Computed values

BEEF-vdW predicts that a Sn_Al center (11-fold site) in Al₃Pt₂ (space group P-3m1, No. 164) (1/27 substitution) has a substitution energy of 1.38 eV.
WC predicts that Ta substituting for Ca in CaIn2Bi2 (space group P63/mmc) (1 in 6) (remark: doubtful: it includes the strain energy of another functional's geometry) has a substitution energy of 4.75 eV.
HSE06+D3(BJ) predicts that a Bi_Se center (site 4 of 6) in ordered Hf₀.₇₅Ti₀.₂₅S₀.₅Se₁.₅ (space group P3m1, No. 156) (1/18 substitution) has a substitution energy of 3.10 eV.
DFT-r2SCAN predicts that N substituting for C in Hf2Ru6C (space group Fm-3m) (1 in 4) has a substitution energy of -0.12 eV.
rVV10 gives a Pd_Sb center in SnSb₂Te₄ (space group R-3m, No. 166) (1/8 substitution) a substitution energy of 0.45 eV.
DFT-HSE06 gives a Ge_C center (site 1 of 6) in WNb₂Si₃C₆ (space group P3m1, No. 156) (1/24 substitution) a substitution energy of 3.46 eV.
DFT-PBEsol gives Pb substituting for Mo in β-MoB2 (space group R-3m) (1 in 8) a substitution energy of 7.26 eV.
SOGGA predicts that a Co_Ru center in Ni₃RuTi₄ (space group P4/mmm, No. 123) (1/4 substitution) (remark: doubtful: it includes the strain energy of another functional's geometry) has a substitution energy of 0.50 eV.
mBEEF predicts that Rb substituting for Sr in SrIn2SnO6 (space group R3) (1 in 4) (remark: doubtful: it includes the strain energy of another functional's geometry) has a substitution energy of 5.59 eV.
DFT-HSE06 gives vanadium replacing In in hexagonal yttrium indium oxide (space group P6₃cm, No. 185) (1/6 substitution) a substitution energy of -2.59 eV.
MACE-MPA-0 (machine-learned potential) gives In substituting for Sc (site 2 of 2) in Sc6SiSe3S2 (space group C2/m) (1 in 18) a substitution energy of 3.16 eV.
r2SCAN+SOC gives Al substituting for Mg in MgLaNi2P2 (space group P-3m1) (1 in 4) a substitution energy of 0.04 eV.
r2SCAN+rVV10 gives a Ca_Ag center (site 4 of 4) in CdAg₄Ge₂S₇ (space group Cc, No. 9) (1/8 substitution) (remark: doubtful: it includes the strain energy of another functional's geometry) a substitution energy of -2.75 eV.
MACE-MPA-0 (machine-learned potential) predicts that Pt substituting for Ti in ramsdellite TiO2 (space group Pnma) (1 in 8) has a substitution energy of 7.94 eV.
MS0 predicts that Hg substituting for Bi in Bi2Si3O9 (space group P63/m) (1 in 4) (remark: doubtful: it includes the strain energy of another functional's geometry) has a substitution energy of 4.55 eV.
DFT-r2SCAN gives a Ta_Zr center in Ga₅MnZr (space group P4/mmm, No. 123) (1/4 substitution) (remark: doubtful) a substitution energy of 2.01 eV.
DFT-PBEsol predicts that a Cl_S center (next to 5 Pb and 1 Sn) in SnPb₄S₅ (space group C2/m, No. 12) (1/15 substitution) (remark: doubtful) has a substitution energy of -0.63 eV.
DFT-HSE06 gives a Ti_Ga center (site 2 of 2) in ordered AgCd₀.₅Zn₁.₅GaS₄ (space group P1, No. 1) (1/4 substitution) a substitution energy of -1.16 eV.
SCAN gives a Ta_Nb center in NbTi₂B₄ (space group Immm, No. 71) (1/5 substitution) (remark: doubtful: it includes the strain energy of another functional's geometry) a substitution energy of -0.01 eV.
DFT-HSE06 predicts that a Pt_Al center in rhombohedral AlBiO₃ (1/8 substitution) (remark: doubtful: it includes the strain energy of another functional's geometry) has a substitution energy of 8.93 eV.
r2SCAN+SOC predicts that Ag substituting for Au in Sr2AuGe3 (space group Fmmm) (1 in 4) (remark: doubtful: it includes the strain energy of another functional's geometry) has a substitution energy of 0.79 eV.
HSE06+D3(BJ) gives a P_Te center in V₃Te₂ (space group I4/mmm, No. 139) (1/10 substitution) (remark: doubtful: it includes the strain energy of another functional's geometry) a substitution energy of -0.26 eV.
SCAN+rVV10 gives a Se_As center (next to 3 As and 1 Fe) in FeAs₄ (space group C2/m, No. 12) (1/24 substitution) (remark: doubtful: it includes the strain energy of another functional's geometry) a substitution energy of 0.82 eV.
DFT-PBEsol predicts that a P_As center in In₄N₂AsSb (space group Pmm2, No. 25) (1/4 substitution) has a substitution energy of -0.21 eV.